## MoO₂(CH₃)Br on the (321) surface of molybdenum
rev-vdW-DF2 results
remark: some starts fell apart, so it may be short-lived
shortest Mo(adsorbate)–Mo(surface) bond length: 2.61 Å
minimum bond length from adsorbed-species bromine to surface molybdenum: 2.66 Å
minimum bond length from adsorbed-species carbon to surface molybdenum: 2.41 Å
minimum bond length from adsorbed-species hydrogen to surface molybdenum: 2.11 Å
minimum bond length from adsorbed-species oxygen to surface molybdenum: 1.98 Å
d_Mo–Br of the adsorbed species: 2.61 Å